formula & space group & case & theory & remark & result \\
\hline
tetragonal Cs2 Li4 O3 & I4/mmm & (001) surface & band alignment in G0W0 (on r2SCAN's bands) & - & ionisation energy of the most stable surface (G₀W₀) 2.83 eV; electron affinity χ at the G_0W_0 level -1.30 eV \\
tetragonal Cd3 Cl1 Ga1 S4 & I$\bar{4}$ & (001) surface & band alignment in G0W0 (on r2SCAN's bands) & - & ionisation energy of the most stable surface (G₀W₀) 9.43 eV; electron affinity χ at the G_0W_0 level 6.60 eV \\
tetragonal Ba2 Hf1 O4 & I4/mmm & (001) surface & band alignment in G0W0 (on r2SCAN's bands) & - & ionisation energy of the most stable surface (G₀W₀) 5.09 eV; electron affinity χ at the G_0W_0 level -0.23 eV \\
orthorhombic Nb2 O8 Rb1 Ta1 & Cmcm & (010) surface & band alignment in G0W0 (on r2SCAN's bands) & - & ionisation energy of the most stable surface (G₀W₀) 6.36 eV; electron affinity χ at the G_0W_0 level 1.66 eV \\
BaSr2Si3N6 & P21/c & (100) surface & band alignment in G0W0 (on r2SCAN's bands) & - & ionisation energy of the most stable surface (G₀W₀) 2.46 eV; electron affinity χ at the G_0W_0 level -2.17 eV \\
magnesite (MgCO$_3$) & R$\bar{3}$c & (10$\bar{1}$4) surface & band alignment in G0W0 (on r2SCAN's bands) & - & ionisation energy of the most stable surface (G₀W₀) 9.78 eV; E$_{vac}$ − E$_{CBM}$ (G0W0, most stable face) 0.62 eV \\
rhombohedral Al1 O6 Sc3 & R$\bar{3}$ & (21$\bar{3}$4) surface & band alignment in G0W0 (on r2SCAN's bands) & - & ionisation energy of the most stable surface (G₀W₀) 7.60 eV; E$_{vac}$ − E$_{CBM}$ (G0W0, most stable face) 0.31 eV \\
In2SeS2 & P-3m1 & (0001) surface & band alignment in G0W0 (on r2SCAN's bands) & about 1.7 eV more on a face of like energy & ionisation energy of the most stable surface (G₀W₀) 6.32 eV; electron affinity χ at the G_0W_0 level 4.36 eV \\
orthorhombic ordered SiSe$_{1.5}$S$_{0.5}$ & I2$_1$2$_1$2$_1$ & (110) surface & band alignment in G0W0 (on r2SCAN's bands) & from the mean of two faces 0.3 eV apart & ionisation energy of the most stable surface (G₀W₀) 7.19 eV; electron affinity χ at the G_0W_0 level 4.03 eV \\
triclinic ordered Na$_{1.5}$Li$_{0.5}$SO$_4$ & P$\bar{1}$ & (011) surface & band alignment in G0W0 (on r2SCAN's bands) & - & ionisation energy of the most stable surface (G₀W₀) 7.66 eV; electron affinity χ at the G_0W_0 level -1.85 eV \\
cubic Ba3 O6 W1 & Fm$\bar{3}$m & (110) surface & band alignment in G0W0 (on r2SCAN's bands) & the crystal distorts in a learned potential & ionisation energy of the most stable surface (G₀W₀) 6.32 eV; E$_{vac}$ − E$_{CBM}$ (G0W0, most stable face) 1.81 eV \\
rhombohedral Al1 O3 Sb1 & R$\bar{3}$ & (0001) surface & band alignment in G0W0 (on r2SCAN's bands) & - & ionisation energy of the most stable surface (G₀W₀) 6.58 eV; electron affinity χ at the G_0W_0 level 1.59 eV \\
monoclinic La4 O9 Y2 & C2/m & (20$\bar{1}$) surface & G₀W₀@r2SCAN, with the vacuum from r2SCAN & - & ionisation energy of the most stable surface (G₀W₀) 7.06 eV \\
cubic At1 Rb1 & Pm$\bar{3}$m & (110) surface & band alignment in G0W0 (on r2SCAN's bands) & - & ionisation energy of the most stable surface (G₀W₀) 6.56 eV; E$_{vac}$ − E$_{CBM}$ (G0W0, most stable face) 1.82 eV \\
RbClO4 & P63mc & (10-10) surface & band alignment in G0W0 (on r2SCAN's bands) & the crystal distorts in a learned potential & ionisation energy of the most stable surface (G₀W₀) 10.15 eV; E$_{vac}$ − E$_{CBM}$ (G0W0, most stable face) 0.09 eV \\
CaMgAl2Si2N6 & Pc & (010) surface & G₀W₀@r2SCAN, with the vacuum from r2SCAN & - & ionisation energy of the most stable surface (G₀W₀) 6.30 eV; E$_{vac}$ − E$_{CBM}$ (G0W0, most stable face) 0.44 eV \\
orthorhombic H1 N2 O2 P1 Ra2 & P2$_1$2$_1$2$_1$ & (001) surface & band alignment in G0W0 (on r2SCAN's bands) & - & ionisation energy of the most stable surface (G₀W₀) 3.95 eV; electron affinity χ at the G_0W_0 level -1.22 eV \\
cubic perovskite CsMgCl$_3$ & Pm$\bar{3}$m & (100) surface & band alignment in G0W0 (on r2SCAN's bands) & from the mean of two faces 1.8 eV apart; about 1.2 eV more on a face of like energy & ionisation energy of the most stable surface (G₀W₀) 8.76 eV; E$_{vac}$ − E$_{CBM}$ (G0W0, most stable face) 1.21 eV \\